Computed values

Compound, Method, Remark, Hopping diffusion barrier E_hop along the lowest-barrier direction [eV]
single Mo adatom on the Cu(111) surface alloy with 25 at.% W in the outermost layer, r²SCAN+rVV10, "not checked against measurements; the search for paths was incomplete; the adatom is metastable, as it's lower once it enters or rearranges the surface; it may sink or react before it hops; functionals disagree on its spin; the added element's arrangement is assumed", 0.579
a single Cl adatom on monolayer 1T-ZrS2, r²SCAN+rVV10, this method missed its lab check on barriers, 0.233
single nickel adatom on gold (111) subjected to 3% in-plane biaxial compression, RPBE, "not checked against measurements; the adatom is metastable, as it's lower once it enters or rearranges the surface", 0.047
a single Ru adatom on graphene under 1.5% of biaxial tension, DFT (PBEsol), the same calculation in r2SCAN+rVV10 missed its lab check on barriers, 0.873